DFT results

When ordered Mo0.25W0.75Rh2 (Cm) is calculated with WC (remark: doubtful: it includes the strain energy of another functional's geometry), the ΔHf is -0.26 eV/atom. When CsZnInCl6 (P312) is calculated with r2SCAN, the ΔHf is -1.61 eV/atom.